DFT results

We ran DD-RSH-CAM on Mg2Cd3ZnTe6 [No. 115] and found that its theoretical largest E_g near the Fermi energy is 2.464 eV and its theoretical highest occupied to lowest unoccupied eigenvalue gap is 2.464 eV. When a neutral vacant barium site (next to 4 Ba and 8 Sr) in ordered Ba2.5Sr2.5Mg [No. 12] (supercell of 36 atoms) is calculated with DFT (PBEsol), the electronic density of states near the Fermi level (within about 0.4 eV) is 1.401 states/eV per atom. When the (100) surface of B5As3Sb2 [C2] (11.7 Å film) is calculated with HSE06 hybrid DFT (remark: doubtful: it includes the strain energy of another functional's geometry), the surface energy γ is 1.78 J/m2. We ran PET-MAD-S 1.6 (machine-learned potential) on the (010) surface of Sn3Si6C [Imm2] (5.9 Å film) and found that its surface energy γ is 1.10 J/m2. When Ti2ZrNi4Si4 [No. 71] is calculated with PET-OMat-S (machine-learned potential), the shear modulus (VRH average) is 96.63 GPa, the Young's modulus E in the Hill approximation is 242.7 GPa, the max. Γ phonon freq. (computed cell) is 438.2 1/cm, the VRH Poisson's ratio is 0.256, the longitudinal acoustic velocity (polycrystalline average) is 6.994 km s⁻¹ and the S-wave velocity of the polycrystalline material is 4.005 km s⁻¹. When Ag2SiTe3 [No. 36] is calculated with DFT (PBEsol), the direction-averaged hole mass m_h (harmonic mean) is 0.461 m_e. We ran DFT-LDA on NbPtGe [No. 187] and found that its electronic density of states near the Fermi level (within about 0.2 eV) is 0.720 states/eV per atom and its Fermi velocity averaged over the Fermi surface is 3.559 10⁵ m/s. When InMnF3 [No. 40] is calculated with HSEsol (remark: not the ground state), the theoretical band-gap energy is 3.15 eV. We ran DFT (PBEsol) on Zn2BiSbN4 [No. 31] and found that its electron effective mass m* is 0.73 m_e. We ran r2SCAN meta-GGA on a zirconium substitutional on calcium in CaLa5 [No. 123] (1-in-4 replacement) and found that its electronic density of states near the Fermi level (within about 0.4 eV) is 1.422 states/eV per atom. We ran HISS+SOC on Sn2GeTe2Se2 [C2/m] and found that its electronic density of states near the Fermi level (within about 0.4 eV) is 0.300 states/eV per atom and its alloy formation enthalpy from the C2/m parent compounds Sn2GeTe4 and Sn2GeSe4 is 23.31 meV/atom. We ran DFT (PBEsol) on an iridium substitutional on palladium in CdI2-type palladium ditelluride (1-in-9 replacement) and found that its electronic density of states near the Fermi level (within about 0.4 eV) is 0.416 states/eV per atom.